Fe3GaN (#63), (001) plane strained biaxially by +1.5%, remaining dimensions unchanged; HSE06; density of states within about 0.2 eV of the Fermi level 0.219 states/eV per atom; spin polarisation near the Fermi level -14.22 %; largest spin moment on one atom 3.274 μB
Mn4SnSe8 (R-3m), spins alternating (10-10) planes; PBEsol; theoretical band gap 0.00 eV